{"formula": "amorphous Ga-Zn mixed oxide with a molar Ga-to-Zn ratio of 5:1", "case": "Ga atom (neighbours O at 1.85, 1.90 and 1.92 Å; H at 1.53 Å; nearest metal Zn at 2.90 Å; 1.53 Å from the defect) at an O vacancy holding two H (charge +2; as one H on metal and a hydroxyl; the missing O was bonded to 3 Ga; nearest metals Ga at 1.6 Å, Ga at 2.6 Å, Ga at 3.0 Å, Ga at 3.3 Å and Ga at 3.3 Å)", "xc": "HSE06 ΔSCF on r2SCAN geometries", "remark": "not checked against measurements; a learned potential made the glass; without the cell's charged background, about 0.2 eV higher per unit of positive charge", "core-electron binding energy shift ΔCEBE of Ga 2p from the Ga mean in the defect-free film [eV]": 0.19}